reaction TiCpCl2* → TiCpCl* + Cl* on Al-terminated γ-TiAl(110) by harmonic transition-state theory on optB88-vdW//rev-vdW-DF2 (remark: the same calculation in rev-vdW-DF2 missed its lab check on barriers) → log10 of the forward rate constant in s⁻¹ (200 °C) 9.8, log10 of the forward rate constant in s⁻¹ (300 °C) 10.4, log10 of the forward rate constant in s⁻¹ (400 °C) 10.7, log10 of the backward rate constant in s⁻¹ (300 °C, per site at unit coverages) 11.5
reaction Rh(Me-amd)(CO)* → Rh(CO)* + Me-amd* on Rh(111), Me-amd: N,N'-dimethylacetamidinate by harmonic transition-state theory on r2SCAN+rVV10//rev-vdW-DF2 (remark: the same calculation in rev-vdW-DF2 missed its lab check on barriers; the slab's lower magnetic state isn't used) → log10 of the forward rate constant in s⁻¹ (200 °C) 6.7, log10 of the forward rate constant in s⁻¹ (300 °C) 7.9, log10 of the forward rate constant in s⁻¹ (400 °C) 8.7, log10 of the backward rate constant in s⁻¹ (300 °C, per site at unit coverages) 11.9
bond-breaking step RuO3* → RuO2* + O* on oxygen-precovered ruthenium (0001), 9.8 O nm⁻², 1.02 nm² surface supercell by harmonic transition-state theory on RPBE//rev-vdW-DF2 → log10 of the forward rate constant in s⁻¹ (200 °C) 9.5, log10 of the forward rate constant in s⁻¹ (300 °C) 10.2, log10 of the forward rate constant in s⁻¹ (400 °C) 10.7, log10 of the backward rate constant in s⁻¹ (300 °C, per site at unit coverages) 5.7
surface reaction NH2_ads + O_ads → NH_ads + OH_ads on Si-terminated Mo3Si(110) by harmonic transition-state theory on r2SCAN+rVV10//rev-vdW-DF2 (remark: the same calculation in rev-vdW-DF2 missed its lab check on barriers; a lower minimum lies just before the saddle) → log10 of the forward rate constant in s⁻¹ (200 °C, per site at unit coverages) 6.9, log10 of the forward rate constant in s⁻¹ (300 °C, per site at unit coverages) 8.0, log10 of the forward rate constant in s⁻¹ (400 °C, per site at unit coverages) 8.8
the reaction SiCl* + H* → HCl* + Si* on Co(0001) by harmonic transition-state theory on RPBE//rev-vdW-DF2 (remark: the path may rise further; only an estimate, as no saddle converged) → log10 of the forward rate constant in s⁻¹ (200 °C, per site at unit coverages) -13.3, log10 of the forward rate constant in s⁻¹ (300 °C, per site at unit coverages) -8.4, log10 of the forward rate constant in s⁻¹ (400 °C, per site at unit coverages) -4.9, log10 of the backward rate constant in s⁻¹ (300 °C, per site at unit coverages) 6.5
Cl abstraction from adsorbed SiCl3OC(CH3)(CHC(CH3)(O)), giving SiCl2OC(CH3)(CHC(CH3)(O))* + Cl*, on Co/Si-terminated CoSi(100) by harmonic transition-state theory on optB88-vdW//rev-vdW-DF2 (remark: the same calculation in rev-vdW-DF2 missed its lab check on barriers; a lower, chelated state may have been missed) → log10 of the forward rate constant in s⁻¹ (200 °C) 5.2, log10 of the forward rate constant in s⁻¹ (300 °C) 6.5, log10 of the forward rate constant in s⁻¹ (400 °C) 7.5
the reaction SiH3F* → SiH2F* + H* on Si-terminated IrSi(011) (axes b < a < c) by harmonic transition-state theory on RPBE//rev-vdW-DF2 (remark: it probably has a faster way to split; DFT didn't follow the whole path; the saddle is mainly another motion than the bond's breaking; the reactant is unbound in this method, so this means little) → log10 of the forward rate constant in s⁻¹ (200 °C) 11.9, log10 of the forward rate constant in s⁻¹ (300 °C) 11.9, log10 of the forward rate constant in s⁻¹ (400 °C) 11.9
loss of one H atom from adsorbed CHNH to the Hf/N-terminated HfN(100) surface, leaving HCN* and H* by harmonic transition-state theory on optB88-vdW//rev-vdW-DF2 (remark: the same calculation in rev-vdW-DF2 missed its lab check on barriers; the program warned about an electronic state) → log10 of the forward rate constant in s⁻¹ (200 °C) 0.0, log10 of the forward rate constant in s⁻¹ (300 °C) 2.3, log10 of the forward rate constant in s⁻¹ (400 °C) 3.9, log10 of the backward rate constant in s⁻¹ (300 °C, per site at unit coverages) 0.3
the reaction cyclo[CH2CH2CH2CH2CH2CH2]* → cyclo[CH2CH2CH2CH2CH2CH]* + H* on Al-terminated Al3Ti(110) by harmonic transition-state theory on r2SCAN+rVV10//rev-vdW-DF2 (remark: the same calculation in rev-vdW-DF2 missed its lab check on barriers) → log10 of the forward rate constant in s⁻¹ (200 °C) -3.9, log10 of the forward rate constant in s⁻¹ (300 °C) -1.1, log10 of the forward rate constant in s⁻¹ (400 °C) 1.0, log10 of the backward rate constant in s⁻¹ (300 °C, per site at unit coverages) 4.1, log10 of the reaction probability per collision from the gas (300 °C) -13.1
hfac* + HCOOH* → Hhfac* + HCOO* on Ir(211), Hhfac: hexafluoroacetylacetone (enol), hfac: hexafluoroacetylacetonate by harmonic transition-state theory on rev-vdW-DF2 (remark: this method missed its lab check on barriers) → log10 of the forward rate constant in s⁻¹ (200 °C, per site at unit coverages) 7.4, log10 of the forward rate constant in s⁻¹ (300 °C, per site at unit coverages) 8.2, log10 of the forward rate constant in s⁻¹ (400 °C, per site at unit coverages) 8.8, log10 of the backward rate constant in s⁻¹ (300 °C, per site at unit coverages) 2.6
the reaction Mo((CH3)3CN)2(N(CH3)2)2* → Mo((CH3)3CN)2(N(CH3)2)* + N(CH3)2* on Mo(110) precovered with 1.1 (CH3)3CN per nm², 1.75 nm² cell by harmonic transition-state theory on RPBE//rev-vdW-DF2 (remark: an adsorbed state may be short-lived; the barrier may be far too high, as the top wasn't joined to the reactant; no saddle, as the path falls straight to the products; may be too fast, as any rise to the separated fragments isn't counted; the reactant is unbound in this method, so this means little) → log10 of the forward rate constant in s⁻¹ (200 °C) 12.4, log10 of the forward rate constant in s⁻¹ (300 °C) 12.7, log10 of the forward rate constant in s⁻¹ (400 °C) 12.9
elementary step CH3C(C)O* + * → CH3CO* + C* on Ni(111) by harmonic transition-state theory on optB88-vdW//rev-vdW-DF2 (remark: the same calculation in rev-vdW-DF2 missed its lab check on barriers) → log10 of the forward rate constant in s⁻¹ (200 °C) 0.7, log10 of the forward rate constant in s⁻¹ (300 °C) 2.7, log10 of the forward rate constant in s⁻¹ (400 °C) 4.2, log10 of the backward rate constant in s⁻¹ (300 °C, per site at unit coverages) 7.1
the reaction NbH3(cyclo[CCHCHCHCH])(Cp)* → NbH3(Cp)* + cyclo[CCHCHCHCH]* on Si-terminated NbSi2(10-12) by harmonic transition-state theory on r2SCAN+rVV10//rev-vdW-DF2 (remark: the same calculation in rev-vdW-DF2 missed its lab check on barriers) → log10 of the forward rate constant in s⁻¹ (200 °C) -0.6, log10 of the forward rate constant in s⁻¹ (300 °C) 2.0, log10 of the forward rate constant in s⁻¹ (400 °C) 3.8
surface reaction AlH_ad → Al_ad + H_ad on the Al termination of RuAl(100) by harmonic transition-state theory on optB88-vdW//rev-vdW-DF2 (remark: the same calculation in rev-vdW-DF2 missed its lab check on barriers) → log10 of the forward rate constant in s⁻¹ (200 °C) 6.2, log10 of the forward rate constant in s⁻¹ (300 °C) 7.3, log10 of the forward rate constant in s⁻¹ (400 °C) 8.1, log10 of the backward rate constant in s⁻¹ (300 °C, per site at unit coverages) 9.9
dissociation of adsorbed CH3CC into CH2CC* and H* on Al-terminated θ-CuAl2(001) by harmonic transition-state theory on optB88-vdW//rev-vdW-DF2 (remark: the same calculation in rev-vdW-DF2 missed its lab check on barriers; the surface itself rearranges) → log10 of the forward rate constant in s⁻¹ (200 °C) 2.5, log10 of the forward rate constant in s⁻¹ (300 °C) 4.5, log10 of the forward rate constant in s⁻¹ (400 °C) 5.8, log10 of the backward rate constant in s⁻¹ (300 °C, per site at unit coverages) 3.2
reaction Mo(N(CH3)2)2N* + H* → Mo(N(CH3)2)N* + HN(CH3)2* on Mo/N-terminated β-Mo2N(001) by harmonic transition-state theory on RPBE//rev-vdW-DF2 (remark: the saddle is only one stage's, and another may be higher; DFT didn't follow the whole path) → log10 of the forward rate constant in s⁻¹ (200 °C, per site at unit coverages) -3.2, log10 of the forward rate constant in s⁻¹ (300 °C, per site at unit coverages) -0.3, log10 of the forward rate constant in s⁻¹ (400 °C, per site at unit coverages) 1.7, log10 of the backward rate constant in s⁻¹ (300 °C, per site at unit coverages) 4.2
CHCHCCHCH* dissociation to CHCHC* + C2H2* on NiSi2(111)-Si by harmonic transition-state theory on rev-vdW-DF2 (remark: this method missed its lab check on barriers) → log10 of the forward rate constant in s⁻¹ (200 °C) -5.3, log10 of the forward rate constant in s⁻¹ (300 °C) -2.1, log10 of the forward rate constant in s⁻¹ (400 °C) 0.2, log10 of the backward rate constant in s⁻¹ (300 °C, per site at unit coverages) 5.9
reaction SiN(CH3)2* + H* → HN(CH3)2* + Si* on Si-terminated C54-TiSi2(111) by harmonic transition-state theory on RPBE//rev-vdW-DF2 (remark: the saddle is only one stage's, and another may be higher; DFT didn't follow the whole path) → log10 of the forward rate constant in s⁻¹ (200 °C, per site at unit coverages) 1.5, log10 of the forward rate constant in s⁻¹ (300 °C, per site at unit coverages) 3.4, log10 of the forward rate constant in s⁻¹ (400 °C, per site at unit coverages) 4.8
reaction Sc(acac)2* + H* → Sc(acac)* + Hacac* on Al/Sc-terminated Al3Sc(111), Hacac: acetylacetone (enol), acac: acetylacetonate by harmonic transition-state theory on r2SCAN+rVV10//rev-vdW-DF2 (remark: the same calculation in rev-vdW-DF2 missed its lab check on barriers; the saddle is only one stage's, and another may be higher; the barrier may be too low, as DFT didn't follow the whole path; DFT didn't follow the whole path; the saddle is mainly another motion than the bond's breaking) → log10 of the forward rate constant in s⁻¹ (200 °C, per site at unit coverages) -18.3, log10 of the forward rate constant in s⁻¹ (300 °C, per site at unit coverages) -12.6, log10 of the forward rate constant in s⁻¹ (400 °C, per site at unit coverages) -8.6, log10 of the backward rate constant in s⁻¹ (300 °C, per site at unit coverages) 4.1
reaction Al(iPr-amd)I* → AlI* + iPr-amd* on Al/Ni-terminated NiAl(110), iPr-amd: N,N'-diisopropylacetamidinate by harmonic transition-state theory on r2SCAN+rVV10//rev-vdW-DF2 (remark: the same calculation in rev-vdW-DF2 missed its lab check on barriers; a bond is so stretched that an adsorbate may be little more than its pieces; the saddle has no imaginary mode on a rigid slab; the barrier may be far too high, as the path may not begin at the reactant's lowest pose; DFT didn't follow the whole path) → log10 of the forward rate constant in s⁻¹ (200 °C) -2.1, log10 of the forward rate constant in s⁻¹ (300 °C) 0.2, log10 of the forward rate constant in s⁻¹ (400 °C) 1.8
CH3C(CH2)(CH3)N_ads → CH3C(CH2)CH3_ads + N_ads on silicon-terminated Mo5Si3(110) by harmonic transition-state theory on RPBE//rev-vdW-DF2 → log10 of the forward rate constant in s⁻¹ (200 °C) 6.2, log10 of the forward rate constant in s⁻¹ (300 °C) 7.6, log10 of the forward rate constant in s⁻¹ (400 °C) 8.6, log10 of the backward rate constant in s⁻¹ (300 °C, per site at unit coverages) 2.2
step NH3* + Cl* → NH2* + HCl* on the Si-terminated (112) facet of the tetragonal phase of MoSi2 by harmonic transition-state theory on r2SCAN+rVV10//rev-vdW-DF2 (remark: the same calculation in rev-vdW-DF2 missed its lab check on barriers; a lower minimum lies just before the saddle) → log10 of the forward rate constant in s⁻¹ (200 °C, per site at unit coverages) 1.4, log10 of the forward rate constant in s⁻¹ (300 °C, per site at unit coverages) 3.7, log10 of the forward rate constant in s⁻¹ (400 °C, per site at unit coverages) 5.3
Ta(NH)I2* + H* → Ta(NH)I* + HI* on the N-terminated ε-TaN(10-11) surface by harmonic transition-state theory on RPBE//rev-vdW-DF2 (remark: no saddle, and the path may rise further) → log10 of the forward rate constant in s⁻¹ (200 °C, per site at unit coverages) -15.7, log10 of the forward rate constant in s⁻¹ (300 °C, per site at unit coverages) -10.8, log10 of the forward rate constant in s⁻¹ (400 °C, per site at unit coverages) -7.3, log10 of the backward rate constant in s⁻¹ (300 °C, per site at unit coverages) 7.8
the reaction WCl5* + SiCl3* → WCl4* + SiCl4* on Si-terminated tetragonal WSi2(112) by harmonic transition-state theory on optB88-vdW//rev-vdW-DF2 (remark: the same calculation in rev-vdW-DF2 missed its lab check on barriers; the saddle is mainly another motion than the bond's breaking; a reactant or product has no intact minimum; further bonds break past the saddle) → log10 of the forward rate constant in s⁻¹ (200 °C, per site at unit coverages) -2.5, log10 of the forward rate constant in s⁻¹ (300 °C, per site at unit coverages) -0.1, log10 of the forward rate constant in s⁻¹ (400 °C, per site at unit coverages) 1.5